First-principles data

Crystal  Case  Functional  Remark  Binding energy (positive if bound) relative to interstitial H 4.8 Å into the GaN, Fermi level at the CBM of GaN [eV]
V_N–H complex near the SiO2/polar GaN interface  distance from interface 1 3.9 Å, within GaN, (0001) Ga-face in contact with SiO2  r2SCAN  one site in one model; not checked against measurements  2.12